Simulation summary

| compound | space group | case | theory | remark | result | experiment |
|---|---|---|---|---|---|---|
| PbGeSi4N8 | Pm, #6 | - | HSE06@PBE | - | computed band gap 2.84 eV | - |
| ZrTa2C3 | P-3m1, #164 | (11-20)-oriented surface, 9.6 Å film | r2SCAN+SOC | - | work function 3.63 eV | - |
| MoSeTe | R3m, #160 | - | PBE+D3(BJ) | - | volume 21.9 Å³/atom | - |
| InGaAl2N4 | Pm, #6 | Hg_Ga defect, 1 in 4 | SCAN | doubtful: it includes the strain energy of another functional's geometry | substitution energy 4.82 eV | - |
| Fe2SSe | P4mm, #99 | freestanding sheet, 1 layer | LDA | doubtful: it includes the strain energy of another functional's geometry | formation energy -0.51 eV/atom | - |
| AlGa5As6 | Cm, #8 | - | PET-OMat-S (machine-learned potential) | - | formation energy -0.36 eV/atom | - |
| Na3AgIn2 | Fd-3m, #227 | Cd_Ag defect, 1 in 4 | AM05 | - | density of states within about 0.4 eV of the Fermi level 0.355 states/eV per atom | - |
| HgZnSeTe | R3m, #160 | (11-20)-oriented surface, 8.6 Å film | revPBE | - | ionization energy 5.26 eV | - |
| HfZrO4 | Cmmm | (100) surface, 10.3 Å film | PBE | - | electron affinity 4.36 eV | - |
| Mo2WO9 | Cmmm | - | PBE0 | doubtful: it includes the strain energy of another functional's geometry | energy of mixing from WO3 and MoO3 in the P6/mmm structure 1.110 meV/atom | - |
| GaInO3 | R-3, #148 | (0001)-oriented surface, 4.7 Å film | PBE+D4 | - | computed band gap 1.36 eV | bulk GaInO3 (β-Ga2O3 type, C2/m): band gap 3.3 eV (approximate) |
| KSbO3 | R-3 | (11-20) surface, 11.0 Å film | r2SCAN | - | ionization energy 6.62 eV | - |
| GaAlNP | P3m1, #156 | - | SevenNet-l3i5 (machine-learned potential) | without LO-TO splitting | highest zone-center phonon frequency 697 cm-1 | - |
| InGaAlN3 | P3m1, #156 | (11-20)-oriented surface, 8.2 Å film | PBE | - | surface energy 1.39 J/m2 | - |
| rock-salt CdO | - | (110)-oriented surface, 6.8 Å film | PBE | - | work function 5.01 eV | - |
| KLaTi2O6 | I-42m, #121 | - | PBEsol | doubtful | hole mass (harmonic mean over directions) 1.156 m_e | - |
| Ga2SeS | P3m1, #156 | As_Se defect (site 2 of 2), 1 in 8 | LDA | doubtful: the moment doesn't fit the electron count, so bands are partly filled on this k-mesh | net spin moment of the cell 0.533 μB; largest spin moment on one atom 0.045 μB | - |
| Ti2FeNi3O8 | C2/m, #12 | - | CHGNet 0.3.0 (machine-learned potential) | - | shear modulus (Hill average) 26.56 GPa; Young's modulus (Hill average) 74.93 GPa; highest zone-centre vibration of the computed cell 869.3 cm⁻¹; energy of mixing from Fe3Ni3O8 and Ti3Ni3O8 in the R-3m structure -66.36 meV/atom; Poisson's ratio (Hill average) 0.411; longitudinal speed of sound in a polycrystal 5.975 km/s | - |
| PtNi4Al5 | P4/mmm, #123 | (110)-oriented surface, 8.2 Å film | PBE | - | density of states within about 0.2 eV of the Fermi level 0.465 states/eV per atom | - |
| AgVOSe | Pmm2, #25 | N_O defect, 25% N | r2SCAN | - | density of states within about 0.4 eV of the Fermi level 0.331 states/eV per atom; spin polarisation near the Fermi level 93.52 %; net spin moment of the cell 6.997 μB; largest spin moment on one atom 1.928 μB | - |
| CoCuGe2 | Pmn2_1, #31 | (100)-oriented surface, 5.3 Å film | PBE | - | surface energy 1.23 J/m2 | - |
| Ga3Al3N5P | P3m1 | Mg substituting for Al (site 2 of 3), 1 in 9 | optB88-vdW | doubtful: the cell isn't fully relaxed | substitution energy 0.92 eV | - |
| CaMg2Sb2 | P-3m1, #164 | (0001)-oriented surface, 22.4 Å film | r2SCAN | - | ionization energy 3.98 eV | - |
| HfTe3 | - | freestanding sheet | PBEsol | - | work function 5.00 eV | - |